Crystal & Symmetry & System & Method & Remark & Result & observed \\
\hline
yttrium palladium arsenide YPd5As & P4/mmm, tetragonal & - & isotropic Eliashberg theory in r2SCAN & - & isotropic Eliashberg Tc 0.0 K & - \\
copper iron oxide CuFeO3 & Cmmm, orthorhombic & - & r2SCAN+U & - & site magnetic moment (max.) 3.81 μB; magnetization 0.00 T; absolute DOS spin polarization at EF 0.00 %; energy advantage of parallel spin alignment over the best alternative arrangement -49 meV per magnetic atom & - \\
calcium palladium silicide CaPd2Si & Pnma, orthorhombic & - & DFT (r2SCAN) & - & E_form -0.85 eV per atom & - \\
CdZnSn2As4 & I-4 & (110) surface & r2SCAN+rVV10 & - & surface energy 0.73 J/m^2 & - \\
wurtz-stannite CdAg2GeS4 & - & - & DD-RSH-CAM with spin-orbit coupling & - & theoretical energy band gap 2.27 eV & CdAg2GeS4 (orthorhombic, Pna2_1, Pna21): band gap 2.32 eV \\
A15 Mo3Ge & - & - & anisotropic Eliashberg theory in r2SCAN & - & anisotropic Eliashberg Tc with the r2SCAN functional (incl. SOC correction, if any) 1.3 K & - \\
intermetallic Ta7W5(001) surface & P4/mmm, tetragonal & - & DFT (r2SCAN) & - & surface energy 2.89 J/m^2 & - \\
SrIn5 & P6/mmm & - & isotropic Eliashberg theory in r2SCAN & - & isotropic Eliashberg Tc 4.7 K & - \\
pyrite-type PdSb2 & - & - & r2SCAN+rVV10 & - & modulus of elasticity in shear 38 GPa; Young's modulus 102 GPa & - \\
barium gold tin sulfide BaAu2SnS4 & I222, orthorhombic & - & derived from AMSET without the carriers' screening of phonons (r2SCAN's bands fitted to HSE06's, with spin-orbit coupling), and from the phonons' Boltzmann equation (r2SCAN+rVV10) & - & figure of merit zT at 900 K and optimal electron doping, with κl scaled from its 300 K value 0.42 & - \\
LuAP (AlLuO3) & - & - & DFT (r2SCAN) & - & E_form -3.61 eV per atom & - \\
Ag2SiO3 & P212121, orthorhombic & - & hybrid DFT (HSE06) & - & theoretical energy band gap 2.02 eV & - \\
TmIn(BO3)2 & R-3 & - & hybrid DFT (HSE06) & 4f moments left out & magnetic moment 0.00 μB/atom & - \\
magnesium tin phosphide MgSnP2 & I-42d, tetragonal & - & AMSET without the carriers' screening of phonons (r2SCAN's bands fitted to HSE06's, with spin-orbit coupling) & - & hole mobility at 600 K (AMSET) 28 cm²/(V s); p-type PF_max (AMSET, 600 K) 27.7 μW/(cm K²); thermoelectric power from AMSET for 10¹⁹ holes/cm³ at 600 K 443 uV/K; dimensionless figure of merit at 600 K, optimized over hole concentration, for an assumed phonon thermal conductivity 0.84; hole mobility μh at 600 K along the second-highest-mobility axis (AMSET) 27 cm²/(V s); polar optical phonon scattering rate of holes in the pure crystal at 600 K 78.6 per ps & - \\
lithium manganese oxide Li3MnO3 & P42/mnm, tetragonal & - & DFT (r2SCAN) & - & Λ50 at 300 K (phonon BTE, r2SCAN) 39.1 nm; four-phonon scattering fraction for heat-carrying modes at 300 K from the Boltzmann transport equation with r2SCAN 17.9 % & - \\
strontium copper oxide SrCu2O2 & I41/amd, tetragonal & - & DFT (r2SCAN) & - & static dielectric constant 13.5 & - \\